formula  space group  system  functional  remark  result  experiment
ZrO2  P42/nmc  Ru substituting for Zr, 1 in 16  HSE03  -  calculated widest gap near the Fermi level 2.125 eV; calculated gap between filled and empty levels 2.125 eV; net spin moment of the cell 2 μB; largest spin moment on one atom 1.289 μB  undoped ZrO2 (tetragonal, P42/nmc): band gap = 5.8 eV
SnCu3  I4/mmm  -  HSE06  -  density of states within about 0.4 eV of the Fermi level 0.215 states/eV per atom  -
Lu2La2Te2SeS  P2/m  -  HSE06  -  bulk modulus 70 GPa  -
Zr2HfSe2Te4  P1  Sb replacing Te (site 1 of 4), 1 in 16  LDA  -  density of states within about 0.4 eV of the Fermi level 0.271 states/eV per atom  -
InAuPt2La3Mg2  Amm2  -  PBEsol  -  volume 23.3 Å³ per atom  -
Pt3TaSe8  P-3m1  -  r2SCAN+D3(BJ)  -  lattice constant a 3.662 Å; lattice constant c 22.63 Å  -
BeTlCl3  C2/m  (110) surface, 13.5 Å film  TASK  -  electron affinity 1.09 eV  -
ScPt9Sn2  P4/mmm  neutral Sc-on-Sn antisite, 24-atom cell  PBEsol  -  density of states within about 0.4 eV of the Fermi level 0.507 states/eV per atom  -
Ti4MgN5  Immm  (001) slab, 7.5 Å film  HISS  -  density of states within about 0.2 eV of the Fermi level 0.322 states/eV per atom  -
BiSc2O2  I4/mmm  -  MS-B86bl  -  calculated band gap 0.00 eV  -
AlSb  F-43m  -  SOGGA11  doubtful  mean electronic relative permittivity 12.73; long-wavelength refractive index (mean over directions) 3.568  electronic permittivity = 9.88 (zincblende, 300 K), refractive index = 3.445 (at 1100 nm, 300 K, transmission and reflectance)
TaZr7C4N4  Pm  -  r2SCAN+SOC  -  density of states within about 0.4 eV of the Fermi level 0.291 states/eV per atom  -
Al3Cu2Rh  P4/mmm  Si replacing Al (next to 6 Al, 4 Cu and 4 Rh), 1 in 12  r2SCAN  -  substitution energy 1.09 eV  -
SnLiAs  R-3m  (10-11) slab, 14.4 Å film  HSE03  -  calculated band gap 0.61 eV  -
IrAg2CuAl4  P3m1  (11-20) surface, 4.2 Å film  r2SCAN  -  surface energy 1.27 J/m²  -
TlRuSr2O6  C2/m  Ba replacing Sr, 1 in 6  PBEsol  not the ground state; doubtful: the moment doesn't fit the electron count, so bands are partly filled on this k-mesh  density of states within about 0.4 eV of the Fermi level 0.230 states/eV per atom; spin polarisation near the Fermi level 64.11 %; net spin moment of the cell 8.838 μB; largest spin moment on one atom 1.584 μB  -